[BEEF-vdW] intermetallic La₂AgIn₃ [P3m1]: average DOS within approximately ±0.4 eV of the Fermi level = 0.480 states/eV per atom
[r2SCAN+SOC] intermetallic La₂Ir₂Ni [C2/m], neutral H interstitial, 30-atom supercell: average DOS within approximately ±0.4 eV of the Fermi level = 0.597 states/eV per atom
[DFT-LDA] intermetallic CrIrNi [P2₁/m]: theoretical energy band gap = 0.00 eV
[DFT (PBEsol)] Sc₄GeC₂Bi [P-6m2], substitutional B on the C site, 1/8 substitution (remark: doubtful: the cells may differ in a second way, such as a distortion that only some of them made, so their differences needn't come from the stated change): average DOS within approximately ±0.4 eV of the Fermi level = 0.378 states/eV per atom
[r2SCAN meta-GGA] intermetallic LaNi₄Au [P-6m2], neutral Ni-site vacancy (8-fold site), vs. pure elements, 36 atoms/cell (remark: doubtful): formation energy = 1.23 eV
[vdW-DF2] WS2 [Pmn21]: theoretical energy band gap = 0.00 eV; vs observed: WS2 (P63/mmc): band gap 1.3 eV (single crystal, p-type)
[r2SCAN meta-GGA] Ti₂VCN₂ [I4mm], neutral C-site vacancy, 30-atom supercell: avg. 1NN radial relaxation around the defect (+ outward, − inward) = 0.090 Å, maximum atomic displacement in the host lattice = 0.238 Å
[DFT (PBEsol)] FrMnBr3 [P63/mmc] (remark: not the ground state; doubtful): hole effective mass (harmonic mean over directions) = 1.134 m_e
[r2SCAN meta-GGA] LaRhNP [P4/nmm], (100) slab, 5.8 Å thick film: avg. NN distance rNN = 2.014 Å, vertical distance between the film's topmost and bottommost nuclei = 4.116 Å, shortest interatomic distance = 1.675 Å
[DFT (PBEsol)] CaMgZn2Al [I-4m2], (100) surface, 12.6 Å film: surface energy σ = 1.02 J/m2
[HSE06+D3] SbSe₂ [C2/m], sheet, 1 monolayer: theoretical minimum vertical band gap = 2.316 eV, hole effective mass (harmonic mean over directions) = 0.294 m_e
[HSE06 hybrid DFT] La2NiAu3Ge4 [P-4m2], neutral Ge vacancy (site 1 of 3), 30-atom cell: average DOS within approximately ±0.4 eV of the Fermi level = 0.378 states/eV per atom
[HSE06 hybrid DFT] InGaPAs [Pmm2], (010) slab, 14.2 Å thick film: E_vac − E_VBM = 5.27 eV
[MVS] Sc₆ReO₁₂ (scandium rhenium oxide) [R-3]: largest on-site spin moment = 0.759 Bohr magnetons
[r2SCAN meta-GGA] intermetallic CaPdAu [C2/m], neutral Pd-site vacancy, vs. pure elements, 36 atoms/cell: formation energy = 1.74 eV
[r2SCAN meta-GGA] intermetallic FeCo₃Pd₂ [P-3m1], (10-10) slab, 9.1 Å thick film: average DOS within approximately ±0.2 eV of the Fermi level = 0.746 states/eV per atom, DOS spin polarization near EF = -64.75 %, largest on-site spin moment = 3.028 Bohr magnetons